Calculated properties

With GGA-PBEsol, we obtain for monoclinic CdGe$_{2}$Sn$_{3}$Se$_{6}$ [C2/m] (remark: doubtful: the cell and its end members may not have kept one structure) an energy of mixing from CdSnSe2 and GeSnSe2 in the P4/mmm structure of 7.038 meV/atom.
With HSE06 hybrid DFT, we obtain for Cd2GeSn3Se6 [C2/m] (remark: doubtful: it includes the strain energy of another functional's geometry) an energy of mixing from CdSnSe2 and GeSnSe2 in the P4/mmm structure of 4.815 meV/atom.